When L12 FePd3 (uniaxially strained by -2.4% along [110], zero transverse strain) is calculated with HSE06, the density of states within about 0.2 eV of the Fermi level is 0.320 states/eV per atom, the spin polarisation near the Fermi level is -51.57 %, the largest spin moment on one atom is 3.835 μB, the energy relative to the unstrained cell is 7.901 meV/atom and the uniaxial stress, positive in tension is -7.768 GPa. Experimentally, unstrained FePd3 (ordered, Pm-3m) has an ordered moment of 3.1 μB (for Fe).
We ran r2SCAN on MoAg [R-3m] and found that its volume is 16.3 Å³ per atom.
We ran PBEsol+U on HgMg7S6Se2 [P3m1] and found that its volume is 23.8 Å³ per atom.
When Cs3NbO4 [Imm2] is calculated with HSE06, the longest distance from Cs to its first shell of neighbours is 3.123 Å.
We ran r2SCAN on BaCaHf2O6 [Amm2] and found that its computed band gap is 4.28 eV.
We ran r2SCAN on CuPdSn6 [R-3] (in the CuAuSn6 lattice) and found that its density of states within about 0.2 eV of the Fermi level is 0.433 states/eV per atom.
We ran evGW@r²SCAN on Ba4Zr3Se10 [I4/mmm] and found that its computed smallest direct gap is 1.162 eV.
When Ruddlesden–Popper Sr3V2O7 [I4/mmm] is calculated with HSE06, the magnetic moment is 0.17 μB per atom.
We ran HSE06 on AgIn6Sb [P4/mmm] and found that its formation energy is 0.05 eV per atom.
We ran TASK on a sheet of SnInScTe4 (remark: doubtful) and found that its electron affinity is 4.43 eV.
When Ba2IrO4 [I4/mmm] (under biaxial strain of +0.8% in the (100) plane) is calculated with rVV10, the density of states within about 0.2 eV of the Fermi level is 0.536 states/eV per atom.
When NiCr2TiSe6 [R3] is calculated with PET-OMat-S (machine-learned potential), the volume is 19.6 Å³ per atom.
We ran r2SCAN on MoCuAl2 [P4/mmm] (under biaxial strain of +1.2% in the (100) plane) and found that its lattice constant c is 3.548 Å, its density is 6.325 g/cm³, its mean distance to the nearest neighbour is 2.643 Å, its shortest distance from Mo to its first shell of neighbours is 2.643 Å, its longest distance from Mo to its first shell of neighbours is 2.811 Å and its strain normal to the (100) plane is -1.611 %.
We ran vdW-DF-C09 on cubic perovskite BaZrO3 (under biaxial strain of -3% in the (110) plane) and found that its electron effective mass is 0.45 electron masses.
When ThRhAs [F-43m] is calculated with HSE06, the median energy of the optical transitions is 3.874 eV.
When cotunnite HfO2 [Pnma] (under biaxial strain of -3% in the (001) plane) is calculated with SevenNet-0 (machine-learned potential), the energy relative to the unstrained cell is 21.54 meV/atom and the mean in-plane stress, positive in tension is -11.82 GPa.